Computed values

Crystal & Symmetry & Case & Functional & Result \\
\hline
WMoSe2Te2 & Imm2 & +3% uniaxial strain along [001], other dimensions held & PBE+D3(BJ) & mean distance to the nearest neighbour 2.603 Å; shortest distance from W to its first shell of neighbours 2.548 Å; longest distance from W to its first shell of neighbours 2.741 Å \\
In$_2$PSb & P$\bar{4}$m2 & - & PBEsol+D3(BJ) & lowest optical phonon at the zone centre (negative if imaginary) 43.37 cm⁻¹ \\
ZrGe$_2$SiO$_8$ & Amm2 & - & DFT-PBEsol & calculated band gap 1.0 eV \\
Co2Ni2SiGe & Pm & - & SCAN & density of states within about 0.4 eV of the Fermi level 0.700 states/eV per atom \\